compound; theory; remark; result
single Si adatom on 1L-WSe2; r2SCAN+rVV10; "this method missed its lab check on barriers; assumes that the spin changes freely along the path"; adatom migration barrier for hopping in the most favorable direction 0.379 eV
a single Si adatom on diamond(111), with one H on each top C atom; HSE06//r2SCAN+rVV10; the same calculation in r2SCAN+rVV10 missed its lab check on barriers; adatom migration barrier for hopping in the most favorable direction 0.065 eV
single Bi atom adsorbed on Cu(110); RPBE; the same calculation in r2SCAN+rVV10 missed its lab check on barriers; "adatom migration barrier for hopping in the most favorable direction 0.263 eV; adatom migration barrier for hopping in the second most favorable direction 1.168 eV"
individual O atom on an uncovered RuO2(110) substrate; RPBE; "the same calculation in r2SCAN+rVV10 missed its lab check on barriers; the slab's magnetism may be an artefact"; adatom migration barrier for hopping in the most favorable direction 1.338 eV
single W adatom on the Ru_0.75Cu_0.25 top layer of Ru(0001); RPBE; "not checked against measurements; the added element's arrangement is assumed"; adatom migration barrier for hopping in the most favorable direction 1.433 eV
individual Au atom on an uncovered GaAs(110) substrate; r2SCAN+rVV10; this method missed its lab check on barriers; "adatom migration barrier for hopping in the most favorable direction 0.143 eV; adatom migration barrier for hopping in the second most favorable direction 1.008 eV"
individual Ni atom on an uncovered TaC(100) substrate; rev-vdW-DF2; the same calculation in r2SCAN+rVV10 missed its lab check on barriers; adatom migration barrier for hopping in the most favorable direction 0.291 eV
a single Cl adatom on Os(0001); r2SCAN+rVV10; this method missed its lab check on barriers; adatom migration barrier for hopping in the most favorable direction 0.201 eV
lone Pt adatom on pristine Ge(100) (asymmetric dimers, p(2×2) periodicity); HSE06//r2SCAN+rVV10; "the same calculation in r2SCAN+rVV10 missed its lab check on barriers; the adatom is metastable, as it's lower once it enters or rearranges the surface; it may sink or react before it hops"; "adatom migration barrier for hopping in the most favorable direction 0.490 eV; adatom migration barrier for hopping in the second most favorable direction 0.677 eV"
a single Pt adatom on TiN(111), with a full layer of NH in the places of the next N; r2SCAN+rVV10; "this method missed its lab check on barriers; a lower site may have been missed; the adatom is metastable, as it's lower once it enters or rearranges the surface; it has partly or wholly broken a bond of the surface; an idealized termination"; adatom migration barrier for hopping in the most favorable direction 0.133 eV
a single Sb adatom on Pt(111); DFT-PBEsol; the same calculation in r2SCAN+rVV10 missed its lab check on barriers; adatom migration barrier for hopping in the most favorable direction 0.268 eV
adsorbed Au monomer on fully Cl-capped Si(111) (one Cl per topmost Si); r2SCAN+rVV10; "this method missed its lab check on barriers; the adatom is metastable, as it's lower once it enters or rearranges the surface; may depend on the cell and k-mesh"; adatom migration barrier for hopping in the most favorable direction 0.177 eV
a single Si adatom on Zn(0001); r2SCAN+rVV10; this method missed its lab check on barriers; adatom migration barrier for hopping in the most favorable direction 0.151 eV
single Mg atom adsorbed on Ti(0001); DFT-PBEsol; "the same calculation in r2SCAN+rVV10 missed its lab check on barriers; the program warned about an electronic state"; adatom migration barrier for hopping in the most favorable direction 0.031 eV
single Au atom adsorbed on V(110); r2SCAN+rVV10; "this method missed its lab check on barriers; the slab's magnetism may be an artefact"; adatom migration barrier for hopping in the most favorable direction 0.315 eV
individual B atom on an uncovered TiC(100) substrate; r2SCAN+rVV10; this method missed its lab check on barriers; adatom migration barrier for hopping in the most favorable direction 1.471 eV
individual Ti adatom on W(110) at +3% (tensile) in-plane biaxial strain; DFT-PBEsol; not checked against measurements; adatom migration barrier for hopping in the most favorable direction 0.500 eV
single W atom adsorbed on a pseudomorphic Pt bilayer on Ir(111); RPBE; "not checked against measurements; the added element's arrangement is assumed"; "adatom migration barrier for hopping in the most favorable direction 0.172 eV; E_exch, barrier for swapping with a top-layer atom 0.617 eV"
individual Ir atom on an uncovered InP(110) substrate; HSE06//r2SCAN+rVV10; "the same calculation in r2SCAN+rVV10 missed its lab check on barriers; the adatom is metastable, as it's lower once it enters or rearranges the surface; it may sink or react before it hops; it lies within the top layers, so is no ordinary adatom; probably depends on the cell's size"; adatom migration barrier for hopping in the most favorable direction 0.464 eV
a single Ni adatom on Ta(110) under 3% of biaxial compression; RPBE; not checked against measurements; adatom migration barrier for hopping in the most favorable direction 0.443 eV
single P atom adsorbed on Al(100); DFT-PBEsol; the same calculation in r2SCAN+rVV10 missed its lab check on barriers; adatom migration barrier for hopping in the most favorable direction 0.922 eV
single B atom adsorbed on Ni(111); RPBE; the same calculation in r2SCAN+rVV10 missed its lab check on barriers; adatom migration barrier for hopping in the most favorable direction 0.194 eV
single Ga adatom on 1L-MoS2; rev-vdW-DF2; "the same calculation in r2SCAN+rVV10 missed its lab check on barriers; the program warned about an electronic state"; adatom migration barrier for hopping in the most favorable direction 0.109 eV
a single W adatom on Mo(110) with Ir in a quarter of its top layer; r2SCAN+rVV10; "not checked against measurements; the added element's arrangement is assumed"; "adatom migration barrier for hopping in the most favorable direction 1.384 eV; E_exch, barrier for swapping with a top-layer atom 1.784 eV"